DFT results

- HF + In(OH)₂(AsH₂)(H₂O) → AsH₃ + InF(OH)₂(H₂O) (in water), 1 molar in pure water, molecules treated as undissociated, explicit solvent omitted: LC-ωPBE-D3(BJ)/SMD//B3LYP-D4 (remark: checked against only a few measurements; the continuum hydrates HF too weakly) G(products) − G(reactants) at 25 °C -8.7 kJ mol⁻¹
- dissociative ionization of gas-phase CF₃CH₂CF₃ by electron impact to give CF₃CH₂CF₂⁺ + F + 2e⁻, parent molecule: 1,1,1,3,3,3-hexafluoropropane: r²SCAN-D4//ωB97X-D3(BJ) thermodynamic threshold (T = 0 K) 13.52 eV
- gaseous Te(CF3)2, name: bis(trifluoromethyl)tellurium: ωB97M-V without VV10//ωB97X-D3(BJ) (remark: not checked against measurements) mean electronic polarisability at zero frequency 10.5 Å³
- vacuum-separated ZrO₂ (110) slab containing 8 cation planes and constructed from the non-centrosymmetric orthorhombic structure (space group Pca2_1), polar c axis, 3 O adsorbed as peroxide per 37 Å² cell on each surface: r²SCAN+rVV10 (remark: not checked against measurements) mean Bader charge of the cations in cation layer 1, counted inward from the surface and averaged over the two faces 2.61 e, mean Bader charge of the cations in cation layer 2, counted inward from the surface and averaged over the two faces 2.66 e, mean Bader charge of the cations in cation layer 3, counted inward from the surface and averaged over the two faces 2.68 e, mean Bader charge of the cations in cation layer 4, counted inward from the surface and averaged over the two faces 2.68 e